Calculated properties

reaction Mo(N(CH3)2)2* → Mo(CH3NCH2)(N(CH3)2)* + H* on Mo/Si-terminated tetragonal MoSi2(110) by r2SCAN+rVV10//rev-vdW-DF2 (remark: this method puts whole depositions too far uphill) → ΔE of reaction with adsorbates at infinite separation 0.03 eV
O interstitial within a freestanding 2H-MoTe$_2$ monolayer by HSE (remark: the defect holds the carrier little better than the perfect sheet does; a charge is only barely stable; such values missed their lab check) → (1-/0) thermodynamic transition level below the conduction band edge 0.07 eV
CoCp2 adsorbed on bare Al(111), coverage 0.91 per nm², intact by rev-vdW-DF2 (remark: the same calculation in r2SCAN+rVV10 missed its lab check) → adsorbate binding energy E$_b$ (more negative = stronger binding) -0.81 eV
a shorted capacitor of wurtzite Al0.75Y0.25N (0001) between W(110) electrodes, 8 cation planes thick, ordered alloy with zigzag chains of the rarer cation, bcc W strained to fit the film, single domain by r2SCAN+rVV10 (remark: not checked against measurements; the electrode is strained by up to 5.4%; an interface reacted) → zero-field OOP polarization of the mid-film geometry (layered-hexagonal ref.) 118.4 μC cm⁻², mid-film electric displacement 120.7 μC cm⁻², perpendicular strain ε$_⊥$ at the centre of the film, measured from bulk with the same in-plane lattice 0.2 %
polar orthorhombic (Pca21) HfO2 with La on 6.25% of the cation sites and H on 3.12% of the anion sites, stress-free, one quasi-random Hf30La2O62H2 cell, single domain, axis 1 the long one and 3 along the polarization as counted from fluorite by GGA-PBEsol (remark: not checked against measurements) → elastic stiffness C$_{44}$ 88 GPa, elastic stiffness C$_{55}$ 83 GPa, elastic stiffness C$_{66}$ 119 GPa
nickel disilicide in Fm$\bar{3}$m, fluorite-type structure, in tension along [110], other stresses relaxed by GGA-PBEsol (remark: the same calculation in r2SCAN missed its lab check; in r2SCAN an instability sets in before the peak) → theoretical tensile strength, taken at the first true-stress peak 21.9 GPa
wurtzite aluminium nitride, Ti incorporated on the Al sublattice adjacent to O incorporated on the N sublattice, charge -1, spin 3/2, about C1 symmetry, nucleus: Ti with 3 N at 2.06 to 2.21 Å and 1 O at 2.16 Å, part of the defect and with the most spin by DD-PBE0 on HSE06 geometries (remark: transition-metal guests' couplings missed their lab check; the orbital term is left out, and may be large) → A$_{dip}$(⁴⁷Ti) (A∥ = A$_{iso}$ + 2A_dip) -2.05 MHz
gaseous ZrCl3(dmae), name: trichloro(2-dimethylaminoethoxo)zirconium by G0W0@ωB97X-D3(BJ)//ωB97X-D3(BJ) (remark: not checked against measurements) → negative of the energy of occupied level 1 relative to vacuum, counted from the highest, degenerate levels grouped 10.8 eV, negative of the energy of occupied level 2 relative to vacuum, counted from the highest, degenerate levels grouped 11.1 eV, negative of the energy of occupied level 3 relative to vacuum, counted from the highest, degenerate levels grouped 11.4 eV, negative of the energy of occupied level 4 relative to vacuum, counted from the highest, degenerate levels grouped 11.6 eV, negative of the energy of occupied level 5 relative to vacuum, counted from the highest, degenerate levels grouped 11.9 eV, negative of the energy of occupied level 6 relative to vacuum, counted from the highest, degenerate levels grouped 12.0 eV
a regular As-As bond with added 2 H near the interface of Al2O3 on As-terminated GaAs(001), 1.0 Å into the GaAs from interface 1, the upper As-terminated (001) face of GaAs against Al2O3 by TASK (remark: one site in one model; one charge is only metastable; the passivant doesn't stay bonded at the defect; the defect moves or rebonds away from this site; its depth differs with its charge; the same calculation in HSE06 missed its lab check) → (+2/+1) charge transition level above the VBM of GaAs -2.61 eV
the reaction CHC* → CH* + C* on Ir(111) precovered with 5.8 N per nm², 1.03 nm² cell by r2SCAN+rVV10//rev-vdW-DF2 (remark: not checked against measurements; the layer rearranges into a higher form than its reference, and a lower one may exist) → ΔE of reaction with adsorbates at infinite separation 0.01 eV
clean GaN(10$\bar{1}$0), band of the antisymmetric N-C stretch of CH3 bonded to N (mixed with the rock of CH3 bonded to N; the higher in wavenumber of 2 such; 2 modes per cell) at the reacting site after the step Hf(NMe2)4 → Hf(NMe2)3* + NMe2*, 1.0 nm² cell by r2SCAN+rVV10 (remark: not checked against measurements; the product may have lower forms) → IR intensity per cell with the field normal to the surface 0.6 km/mol
ferroelectric orthorhombic hafnium(IV) oxide, Ta incorporated on the Hf sublattice adjacent to Mg incorporated on the Hf sublattice, charge -2, spin 1/2, about C1 symmetry, nucleus: Hf with 7 O at 2.04 to 2.23 Å, 3.45 Å from the atom with the most spin by r2SCAN on HSE06 geometries (remark: the electron may be partly the host's own) → N↑ − N↓ in the atom's Voronoi cell 0.009 electrons